Computed values

[r2SCAN] CrP (space group Pnma, no. 62): Cr 3d electron count per atom (filled states) = 5.1, chromium 3d band centre (filled states only, Fermi level at zero) = -2.81 eV, P 3p electron count per atom (filled states) = 3.7, phosphorus 3p band centre (filled states only, Fermi level at zero) = -4.21 eV
[r2SCAN+rVV10] BaAg2HfS4 (space group I222, no. 23): electron effective mass for density of states calculations = 1.6 m0, electron effective density of states (Nc) at 300 K = 5e+19 cm^-3, spacing of the two lowest CBs = 0.38 eV, effective mass (holes) = 0.44 m0, hole DOS mass m_dh = 0.44 m0, effective density of states in the valence band at 300 K = 7.2e+18 cm^-3
[r2SCAN+rVV10] Cs3SrGe2Cl9 (space group P-3m1, no. 164): V_zz(Sr) = -0.26 ×10²¹ V/m², EFG asymmetry (Sr) = 0.00, Sr quadrupolar coupling constant C_Q (absolute value) = 1.93 MHz, frequency of the uppermost Sr NQR line = 0.322 MHz, V_zz(Ge) = 0.083 ×10²¹ V/m², EFG asymmetry (Ge) = 0.00
[r2SCAN+U] NaMnZr2F11 (space group C2/m, no. 12): V_zz(Na) = 1.70 ×10²¹ V/m², EFG asymmetry (Na) = 0.29, Na quadrupolar coupling constant C_Q (absolute value) = 4.27 MHz, frequency of the uppermost Na NQR line = 2.16 MHz, V_zz(Mn) = 0.86 ×10²¹ V/m², EFG asymmetry (Mn) = 0.85
[r2SCAN] Rh6IrPd (space group P4/mmm, no. 123): D(E_F) = 1.12 per eV per atom
[r2SCAN] YMgPt2P2 (space group P6_3/mmc, no. 194): modulus of rigidity = 49.0 GPa, Young's modulus = 130 GPa, Poisson ratio = 0.32, mass density = 8.91 g/cm³, hydrostatic bulk modulus = 110 GPa, universal anisotropic index = 0.58
[r2SCAN] BiGeF5 (space group P1, no. 1): elastic constant C24 = -4.4 GPa, elastic constant C25 = 7.3 GPa, elastic constant C26 = 4.0 GPa, elastic constant C34 = -3.4 GPa, elastic constant C35 = 5.1 GPa, elastic constant C36 = 0.6 GPa
[r2SCAN+rVV10] C5H3Cl2HgI2N (space group C2/c, no. 15): E_above_hull = 257 meV atom⁻¹, E_coh = 4.15 eV/atom, mass density = 3.75 g/cm³, formation energy with SOC = -0.109 eV/atom
[r2SCAN+rVV10] C10H22N2O4Zn (space group C2/c, no. 15): electron m* (∥ b) = 14 m0, conduction-band effective mass at 4° from the normal to the (001) plane = 20 m0
[r2SCAN+rVV10] RbFe2Te3 (space group Cmcm, no. 63): modulus of rigidity = 10.0 GPa, Young's modulus = 25.7 GPa, Poisson ratio = 0.28, mass density = 5.11 g/cm³, hydrostatic bulk modulus = 19.4 GPa, universal anisotropic index = 1.2
[r2SCAN] Cu3Ag (space group C2/m, no. 12): volume per atom = 13 A^3/atom
[r2SCAN] PbFCl-type GdOCl: Gd 5d electron count per atom (filled states) = 1.2, Gd 5d-band center vs. VBM (occupied states) = -2.19 eV, Gd 4f electron count per atom (filled states) = 7.1, Gd 4f-band center vs. VBM (occupied states) = -2.39 eV, O 2p electron count per atom (filled states) = 4.8, O 2p-band center vs. VBM (occupied states) = -1.45 eV
[r2SCAN+rVV10] Tl4Ta2S11 (space group P-1, no. 2): electron effective mass in a direction tilted 5 degrees from the c axis = 2.7 m0, electron effective mass m_e* at 12° from a = 4.0 m0, effective electron mass at 12° to the b* axis = 7.0 m0
[r2SCAN+rVV10] LaBiS (space group I4/mmm, no. 139): 400–700 nm absorption cross section per volume of a sphere in water in the small-particle limit = 25 μm²/μm³, 700–1350 nm absorption cross section per volume of a sphere in water in the small-particle limit = 5.5 μm²/μm³
[r2SCAN] V2PdPt (space group Cmmm, no. 65): λ_dip (reflectance) = 690 nm, R_min at the reflectivity dip = 55 %
[r2SCAN] La4Rh7As6 (space group Im-3m, no. 229): D(E_F) = 0.56 per eV per atom
[r2SCAN] K2B12F12 (space group C2/c): E_above_hull = 105 meV atom⁻¹, E_coh = 5.34 eV/atom, mass density = 2.18 g/cm³
[r2SCAN] Y2CuAu4Al3 (space group P-4m2): plasma energy ħω_p = 4.75 eV, square root of the mean-square Fermi velocity = 5.50 ×10⁵ m/s, product of resistivity and mean free path = 12.8 ×10⁻¹⁶ Ω m², lowest free-carrier plasma energy = 3.31 eV, largest intraband plasma frequency = 5.33 eV, ρλ along the most favorable axis = 10.2 ×10⁻¹⁶ Ω m²
[HSE06] Ba3PdAs2 (space group Pnma, no. 62): theoretical lowest direct bandgap = 0.85 eV, theoretical band gap with SOC = 0.79 eV
[r2SCAN] MgAl6O10 (space group Cm, no. 8): m*_h,a = 1.6 m0, hole eff. mass (b direction) = 8.7 m0
[r2SCAN] MgPd3Pt2 (space group P2_1/m, no. 11): hyperbolic bandwidth = 0.00 eV, average imaginary part of the interband relative permittivity (800–2500 nm) = 53
[r2SCAN+U+rVV10] K2TlCrCl8 (space group P2/m, no. 10): formation energy from the elements = -1.5 eV/atom
[r2SCAN] CeRuB2 (space group Pnma): D(E_F) = 0.21 per eV per atom
[r2SCAN] VCr2B2 (space group P4/mbm): D(E_F) = 0.58 per eV per atom